First-principles data

| Crystal | Space group | System | Method | Remark | Result |
|---|---|---|---|---|---|
| Ta₅NbB₄ | P4/m | - | PBEsol | - | DOS near E_F (about ±0.4 eV) 0.290 states/eV per atom |
| ZrTiN₂ | R3̄m | neutral nitrogen monovacancy (VN) (next to 6 Zr), 32-atom cell | PBE | - | DOS near E_F (about ±0.4 eV) 0.371 states/eV per atom |
| HfZr2Ti2N5 | C2/m | - | WC | - | DOS near E_F (about ±0.4 eV) 0.398 states/eV per atom |
| Ta₂NbN₃ | P6̄2c | - | LDA | - | DOS near E_F (about ±0.4 eV) 0.123 states/eV per atom |
| Ni₈GeSi₃ | Pm | zinc atom occupying a nickel lattice site (ZnNi) (site 5 of 8), 1 in 16 | r2SCAN+rVV10 | - | DOS near E_F (about ±0.4 eV) 0.406 states/eV per atom |
| B19 TiPt | Pmma | Ag substituting for Pt, 1 in 16 | PBE | - | DOS near E_F (about ±0.4 eV) 1.030 states/eV per atom |
| Mo₃ReS₈ | Pmm2 | - | vdW-DF-cx | - | DOS near E_F (about ±0.4 eV) 0.240 states/eV per atom |
| TiWN | P3m1 | Ta substituting for W, 1 in 9 | PBEsol | - | DOS near E_F (about ±0.4 eV) 0.429 states/eV per atom |
| HgIn | R3̄m | neutral interstitial nitrogen (Nᵢ), 32-atom cell | PBE | doubtful | DOS near E_F (about ±0.4 eV) 0.398 states/eV per atom |
| Ga₄N₃P | P3m1 | - | r2SCAN+rVV10 | - | DOS near E_F (about ±0.4 eV) 0.046 states/eV per atom |
| AlBNSb | R3m | Zn substituting for Al, 14.3% Zn | PBEsol | - | DOS near E_F (about ±0.4 eV) 0.125 states/eV per atom |
| VNbO4 | P-421m | - | PBE | - | DOS near E_F (about ±0.4 eV) 0.376 states/eV per atom; electron spin polarization in an energy window around E_F 87.94 %; largest local magnetic moment (spin contribution) 1.679 μB |
| Ta4VC5 | R-3m | - | optB88-vdW | - | DOS near E_F (about ±0.4 eV) 0.388 states/eV per atom |
| CaIn₂ | P6₃/mmc | gallium atom occupying an indium lattice site (GaIn), under -2.4% of biaxial strain in the (0001) plane, 25% Ga | AM05 | - | DOS near E_F (about ±0.4 eV) 0.173 states/eV per atom |
| CaNiH₃ | Pm3̄m | strontium atom occupying a calcium lattice site (SrCa), 1 in 8 | PBE | doubtful | DOS near E_F (about ±0.4 eV) 0.198 states/eV per atom |
| TaMo₃S₈ | Pmm2 | neutral interstitial oxygen (Oᵢ), 24-atom cell | PBE+D3(BJ) | - | DOS near E_F (about ±0.4 eV) 0.221 states/eV per atom |
| C40 NbSi2 | P6222 | As substituting for Si, 16.7% As | PBEsol | - | DOS near E_F (about ±0.4 eV) 0.319 states/eV per atom |
| Nb₂CS₂ | - | phosphorus atom occupying a sulfur lattice site (PS) in a sheet, 25% P | LDA | - | DOS near E_F (about ±0.4 eV) 0.360 states/eV per atom |
| Ag5CuSn2 | Pm | Au substituting for Ag (site 3 of 5), 20% Au | PBEsol | - | DOS near E_F (about ±0.4 eV) 0.262 states/eV per atom |
| PtIn2 | Fm-3m | Sn substituting for In, 1 in 16 | r²SCAN | - | DOS near E_F (about ±0.4 eV) 0.401 states/eV per atom |
| PdHf₂ | Fm3̄m | neutral interstitial oxygen (Oᵢ), 24-atom cell | PBE | - | DOS near E_F (about ±0.4 eV) 1.239 states/eV per atom |
| HfZr4N5 | R-3m | Sn substituting for Zr (site 1 of 2), 25% Sn | LAK | - | DOS near E_F (about ±0.4 eV) 0.192 states/eV per atom |
| Cd₃SSe₂ | P3̄m1 | aluminum atom occupying a cadmium lattice site (AlCd) (next to 6 Se), 1 in 12 | PBE+D3(BJ) | - | DOS near E_F (about ±0.4 eV) 0.076 states/eV per atom |
| orthorhombic silver difluoride | - | - | PBE+D3(BJ) | - | DOS near E_F (about ±0.4 eV) 0.534 states/eV per atom |